Task: estimate the optPBE-vdW result for the (100) surface plane of ZrTiPd (space group I4mm, #107) (thickness t = 7.9 Å).
Answer: electronic DOS in a window of about ±0.2 eV centered on the Fermi energy 1.101 states/eV per atom

Task: estimate the r2SCAN+rVV10 result for PtNiCu2Al6 (space group Cm, #8).
Answer: electronic DOS in a window of about ±0.4 eV centered on the Fermi energy 0.208 states/eV per atom

Task: estimate the PBEsol+DMFT result for Cr5Te6Se2 (space group C2/m).
Answer: highest long-lived on-site d-electron moment in the paramagnetic (PM) phase 3.380 Bohr magnetons and largest instantaneous d-shell moment m_inst 3.606 Bohr magnetons

Q: What does TM give for the (100) surface plane of SrMgHfPt2 (space group I-4m2, #119) (thickness t = 4.3 Å) (remark: doubtful)?
A: The electronic DOS in a window of about ±0.2 eV centered on the Fermi energy is 0.920 states/eV per atom.

Task: estimate the PBEsol result for Ti4ZnGeC2 (space group P-6m2, #187).
Answer: electronic DOS in a window of about ±0.2 eV centered on the Fermi energy 0.509 states/eV per atom, Hill-averaged shear modulus GH 96.61 GPa, Young's modulus (Voigt–Reuss–Hill average) 238.2 GPa, C11 304.1 GPa, C12 85.02 GPa and C13 73.64 GPa

Q: What does HSE06+D3 give for BiSb7S12 (space group Pm, #6)?
A: The calculated bandgap energy is 1.85 eV.

Q: What does r2SCAN+D3(BJ)-ATM give for neutral In on the As site (site 2 of 3) in InGa7P5As3 (space group Cm, #8) (32-site supercell)?
A: The calculated E_LUMO − E_HOMO is 0.000 eV.

Q: What does r2SCAN give for W3O8 (space group P2/c, #13)?
A: The electronic DOS in a window of about ±0.4 eV centered on the Fermi energy is 0.407 states/eV per atom.

Q: What does optB88-vdW give for a neutral Pt vacancy (site 2 of 2) in SnPt3Se8 (space group P-3m1) (36-atom cell, from the pure elements) (remark: doubtful: it includes the strain energy of another functional's geometry)?
A: The defect formation enthalpy ΔHf is 2.81 eV.

Q: What does rSCAN give for the (100) surface of CaZnP (space group C2/m) (9.6 Å film) (remark: doubtful: it includes the strain energy of another functional's geometry)?
A: The surface energy is 1.07 J/m².

Task: estimate the r2SCAN result for a neutral Sb-site vacancy (site 4 of 4) in FeNiSb6 (space group C2/m, #12) (32-atom cell, chemical potentials of the pure elements).
Answer: defect formation enthalpy ΔHf 2.80 eV

Q: What does GAM give for Hf substituting for Y in LaYSeS (space group R3m, #160) (1 out of 7)?
A: The electronic DOS in a window of about ±0.4 eV centered on the Fermi energy is 0.728 states/eV per atom.

Task: estimate the MS-PBEl result for CaRuO3 (space group P6322).
Answer: electronic DOS in a window of about ±0.4 eV centered on the Fermi energy 0.563 states/eV per atom

Q: What does DSH give for P substituting for O (site 4 of 6) in AlNbO4 (space group P2) (1 in 24) (remark: doubtful: differences from other cells or methods may come from unequal k-meshes, smearings or other settings)?
A: The largest single-site spin moment (m_max) is 0.487 Bohr magnetons.

Task: estimate the HSE06 result for the (001) surface of CuZrF6 (space group C2/m) (8.3 Å film) (remark: doubtful).
Answer: electron affinity χ 5.84 eV

Task: estimate the PBEsol result for Pd2In2Ga (space group Cm, #8).
Answer: volume per atom 18.6 Å³/atom